First-principles data

At the DD-PBE0 on HSE06 geometries level, substitutional silicon on the hafnium site in monoclinic HfZrO4 (Pc, #7) (polar orthorhombic phase, Hf and Zr in alternate (001) planes, charge -1, spin 1/2, about C1 symmetry, nucleus: Zr with 7 O at 2.09 to 2.29 Å, 3.34 Å from the atom with the most spin) (remark: the isotropic part is numerically unsure by about 3 MHz; the isotropic part lacks core polarization) shows a ⁹¹Zr Fermi contact term A_iso of -6.57 MHz.

At the DD-PBE0 on HSE06 geometries level, Cl on O's site in monoclinic ZrO2 (P21/c) (charge 0, spin 1/2, on the O site with 3 Zr at a mean 2.09 Å, about C1 symmetry, nucleus: Zr with 7 O at 2.03 to 2.32 Å, 4.02 Å from the atom with the most spin) (remark: hardly checked against measurements for such a metal; much of the isotropic part may be the PAW potential's error; the isotropic part is numerically unsure by about 3 MHz; the orbital term is left out, and may be large; the isotropic part lacks core polarization) shows a ⁹¹Zr Fermi contact term A_iso of 5.22 MHz.

At the HSE06 level, a vacancy of Si in ZrSiO4 (I41/amd) (charge -3, spin 1/2, about Cs symmetry, nucleus: Zr with 8 O at 1.91 to 2.37 Å, 4.52 Å from the atom with the most spin) (remark: this charge is never the stable one; the isotropic part is numerically unsure by about 3 MHz; the isotropic part lacks core polarization) shows a ⁹¹Zr Fermi contact term A_iso of -3.18 MHz.